| Crystal | Space group | Case | Theory | Remark | Result |
|---|---|---|---|---|---|
| gas-phase dissociative attachment (e + ZrF$_{3}$(OH) → OH⁻ + ZrF$_{3}$) | - | - | PBE0-D3(BJ)//ωB97X-D3(BJ) | not checked against measurements | thermochemical threshold energy at 0 K 3.81 eV |
| HfO2 | P42/nmc | P on O's site | HSE06 | this charge state isn't settled | distance from the P atom to its nearest neighbour, O (charge +7) 1.65 Å; displacement of the P atom from the lattice site (charge +7) 1.62 Å; distance from the P atom to its nearest neighbour, Hf (charge -1) 2.39 Å; displacement of the P atom from the lattice site (charge -1) 0.34 Å |
| Si | Fd$\bar{3}$m | C substituting for Si at the Lomer dislocation, Burgers vector 1/2⟨110⟩, line along ⟨110⟩, glide plane (001), core structure: 5/7 ring, one defect per 15.4 Å of line | dielectric-dependent r²SCAN hybrid on r²SCAN geometries | the same calculation in r2SCAN missed its lab check; the crystal between the cell's cores is strongly sheared | binding energy to the dislocation (positive if they attract, charge 0) 1.91 eV |
| interstitial O in amorphous In-Ga-Zn oxide (In:Ga:Zn = 2:1:3) | - | at a site where it rests at charge 0 as a peroxide ion, with O bonded to In at 2.16 Å, In at 2.25 Å, In at 2.29 Å, and O bonded to Zn at 2.07 Å, Zn at 2.10 Å | r2SCAN | a learned potential made the glass; not checked against measurements, and a related check on crystals missed; the RPA puts such levels lower in energy; one site in one model; includes a lasting rearrangement of the glass | transition level below conduction band (0/-2) 0.64 eV |
| gas-phase dissociative electron attachment e⁻ + BCl3(NCMe) → BCl2(NCMe)⁻ + Cl | - | NCMe: acetonitrile | CCSD(T)//ωB97X-D3(BJ) | not checked against measurements | thermochemical threshold energy at 0 K 2.12 eV |
| gas-phase reaction GeH3(OEt) → GeH2(OEt) + H | - | - | a collision-limit estimate on PBE0-D3(BJ) | not checked against measurements | log10 of an upper bound on the high-pressure rate constant in s⁻¹ (200 °C) -19.7; log10 of an upper bound on the high-pressure rate constant in s⁻¹ (300 °C) -13.3; log10 of an upper bound on the high-pressure rate constant in s⁻¹ (400 °C) -8.7 |
| α-Al$_{2}$O$_{3}$ | - | fluorine-vacancy pair (F$_\text{O}$–V$_\text{Al}$), charge -1, spin 1/2, about C1 symmetry, nucleus: Al with 6 O at 1.85 to 1.97 Å, 4.01 Å from the atom with the most spin | HSE06 | - | quadrupole coupling eQVzz/h of ²⁷Al 2.60 MHz; field-gradient asymmetry η 0.73; net spin on the atom (in its Voronoi cell) 0.005 electrons; net s spin on the atom (in its PAW sphere) 0.001 electrons; net p spin on the atom (in its PAW sphere) 0.003 electrons; net d spin on the atom (in its PAW sphere) 0.002 electrons |
| Ru adatom defect in free-standing monolayer WSe$_{2}$ (2H phase) | - | - | HSE06 | the same atoms are lower as another defect; a hybrid suits the metal reservoir poorly; not checked against measurements | formation energy when neutral (from hcp Ru) 3.90 eV |
| surface reaction CO$_{2}$_ads → CO_ads + O_ads on Rh(111) with 9.9 × 10¹⁴ cm⁻² of preadsorbed O | - | cell cross-section 1.01 nm^2 | harmonic transition-state theory on rev-vdW-DF2 | this method missed its lab check on clean surfaces' barriers; the layer rearranges into a higher form than its reference, and a lower one may exist; the search may have missed a lower arrangement of the layer | log10 of the forward rate constant in s⁻¹ (200 °C) -13.1; log10 of the forward rate constant in s⁻¹ (300 °C) -9.0; log10 of the forward rate constant in s⁻¹ (400 °C) -6.0; log10 of the backward rate constant in s⁻¹ (300 °C, per site at unit coverages) 5.1; log10 of the reaction probability per collision from the gas (300 °C, if the layer doesn't block it) -21.2 |
| amorphous In-Zn oxide (In:Zn = 5:1) | - | In atom (neighbours O at 2.01, 2.04, 2.09 and 2.10 Å; nearest metal In at 3.16 Å; 2.5 Å from the defect) at interstitial H (charge +1; as a hydroxyl; nearest metals In at 2.5 Å, In at 2.7 Å, In at 2.8 Å, In at 2.8 Å and In at 2.9 Å) | r²SCAN ΔSCF | not checked against measurements; a learned potential made the glass; without the cell's charged background, about 0.2 eV higher per unit of positive charge | core-level In 3d binding-energy shift (relative to its element's mean in the defect-free film) 0.22 eV |
| CO adsorbed on Ir(111) precovered with 5.8 O per nm² | - | 1.03 nm² cell | rev-vdW-DF2 | - | net Bader charge on the adsorbate -0.06 e; work function change on adsorption 0.03 eV; highest harmonic wavenumber of the adsorbate 2027 cm-1 |
| RuCp2 adsorbed on a free monolayer of MoS2, with one top S in 16 missing | - | adsorbed without dissociation, 0.72/nm² | r²SCAN+rVV10 | the gap nearly closes, so it's sensitive to the cell and method | shortest nonbonded distance from adsorbate H to surface Mo 3.37 Å |
| B2 RuAl | - | DFT-r2SCAN optimised crystal structure | r²SCAN + Boltzmann transport with a constant mean free path | this method missed its lab check | ordinary weak-field Hall coefficient at 295 K (negative if electron-like) 1.40 ×10⁻¹⁰ m³/C |
| interstitial O in a stack of amorphous Al2O3 between Pt(111) electrodes | - | 1.5 Å from the electrode's outer plane at interface 2, 9.9×10¹³ per cm² | HSE06 | one site in one model; includes a wider rearrangement of the stack; run without spin; only its sign was checked against measurements | shift of the electron barrier (positive if the effective work function rises) 0.05 eV |
| Cu$_{2}$O(100) with a bridging OH density of 5.6 nm⁻², as a model of the native oxide on Cu | - | reaction Hf(OiPr)4 → Hf(OiPr)3* + OiPr* (with further changes of bonds; Hf(OiPr)4 = tetraisopropoxohafnium), supercell area 1.43 nm², p$_{gas}$ = 10 Pa | transition-state theory on r²SCAN+rVV10 | this method missed its lab check on sticking probabilities; a lower path may exist; crowded by its periodic images; includes a rearrangement of the surface; other bonds change too; the product can fall back, so it assumes a further step that takes 1 s; with estimated vibrations | log10 of the net rate per site in s⁻¹, ignoring competing reactions (150 °C) -1.3; log10 of the net rate per site in s⁻¹, ignoring competing reactions (250 °C) -1.5; log10 of the net rate per site in s⁻¹, ignoring competing reactions (350 °C) -4.0; log10 of the net rate per site in s⁻¹, ignoring competing reactions (450 °C) -5.9 |
| the aqueous cleavage of the Si-O bond of Si(OH)3-OSiF3 (a cluster model of SiO2) by HF | - | 3 further explicit waters, etchant at 1 mol/L, associative path | r²SCAN-D4/SMD//B3LYP-D4 | this method missed its lab check | Gibbs energy of the reactant complex relative to the separated reactants (25 °C) 8.3 kJ/mol; Gibbs energy of the first transition state relative to the separated reactants (Si-F forms and 2 H transfers, 25 °C) 33.8 kJ/mol; Gibbs energy of the intermediate relative to the separated reactants (adduct, 25 °C) 12.4 kJ/mol; Gibbs energy of the second transition state relative to the separated reactants (Si-O breaks and H transfer, 25 °C) 35.6 kJ/mol; Gibbs energy of the product complex relative to the separated reactants (25 °C) -2.1 kJ/mol |
| amorphous In-Ga mixed oxide with a molar In-to-Ga ratio of 1:2 | - | Ga atom (bonded to 5 O; 2.96 Å from the defect) at interstitial H (charge +1; as a hydroxyl; nearest metals Ga at 2.4 Å, Ga at 2.4 Å, Ga at 2.7 Å, Ga at 2.8 Å and Ga at 3.0 Å) | r2SCAN | not checked against measurements; a learned potential made the glass; includes a lasting rearrangement of the glass; without the cell's charged background, about 0.2 eV higher per unit of positive charge; with the core hole its sign may differ | initial-state Ga 1s binding-energy shift (relative to its element's mean in the defect-free film) -0.02 eV; initial-state Ga 1s binding-energy shift (relative to the same atom without the defect) 0.05 eV |
| bare, unpassivated (110) NiAl | - | C atom (bonded to 3 H and S) of intact adsorbed MeSH, coverage 1.08 × 10¹⁴ cm⁻² | r²SCAN+rVV10 | - | bond length C-H 1.09 Å; bond length C-S 1.82 Å; height above the adsorbate-free surface's top heavy atom 3.2 Å |
| gaseous SiClBr2 | - | name: dibromochlorosilyl radical | binary-encounter-Bethe (BEB) theory on Hartree-Fock orbitals with an ωB97M-V threshold | not checked against measurements | total electron-impact ionization cross section at 10 eV 0.155 Å²; total electron-impact ionization cross section at 12 eV 0.459 Å²; total electron-impact ionization cross section at 15 eV 2.22 Å²; total electron-impact ionization cross section at 20 eV 5.75 Å²; total electron-impact ionization cross section at 30 eV 10.1 Å²; total electron-impact ionization cross section at 50 eV 13.1 Å² |
| 4H-SiC(0001) slab with every top-layer silicon atom terminated by one hydrogen atom | - | Mo(CO)6 adsorbed, simulation cell cross-section 0.98 nm² | HSE06-D3(BJ)//r²SCAN+rVV10 | not checked against measurements; on the hexagonally stacked one of this polytype's two terraces | molecular adsorption energy (negative if bound) -0.43 eV |
| alpha-quartz SiO$_{2}$ | P3$_{2}$21 | oxygen-site vacancy (V$_\text{O}$), ground-state configuration in each charge state | HSE06 | not checked against measurements | lowest principal value of the elastic dipole (positive if it expands the crystal) (charge 0) -9.3 eV; middle principal value of the elastic dipole (positive if it expands the crystal) (charge 0) 0.1 eV; highest principal value of the elastic dipole (positive if it expands the crystal) (charge 0) 2.3 eV |
| chd adsorbed on Si/Ti-terminated C54-TiSi2(131) (axes a < b < c) | - | chd: 1,3-cyclohexadiene | rev-vdW-DF2 | - | shortest bond from adsorbate C to surface Ti 2.27 Å; shortest bond from adsorbate C to surface Si 1.95 Å; longest C-C bond length within the adsorbate 1.54 Å |
| LaPd2Ga2 | P4/nmm | r2SCAN structure | PBEsol + Boltzmann transport with a constant mean free path | not checked against measurements; a lower, magnetic state may exist | transverse orbital magnetoresistance Δρ/ρ (averaged over three axes, with field times mean free path at 100 T nm) 3.2 %; transverse orbital magnetoresistance Δρ/ρ (averaged over three axes, with field times mean free path at 1000 T nm) 74 %; longitudinal orbital magnetoresistance Δρ/ρ (averaged over three axes, with field times mean free path at 100 T nm) 1.4 %; longitudinal orbital magnetoresistance Δρ/ρ (averaged over three axes, with field times mean free path at 1000 T nm) 23 % |
| tetragonal KNbO$_{3}$(001) thin film (space group P4mm) with palladium (001) top and bottom electrodes shorted together | - | 16 cation planes thick, ending in NbO2 below and KO above, fcc Pd strained to fit the film, abrupt single-domain model, polarized toward the top interface, reached by spontaneous reversal from the opposite polarity, planes counted from the interface that the polarization points away from | r²SCAN+rVV10 | not checked against measurements | out-of-plane polar cation-anion offset in cation plane 13 0.18 Å; out-of-plane polar cation-anion offset in cation plane 14 0.11 Å; out-of-plane polar cation-anion offset in cation plane 15 0.19 Å; out-of-plane polar cation-anion offset in cation plane 16 -0.08 Å |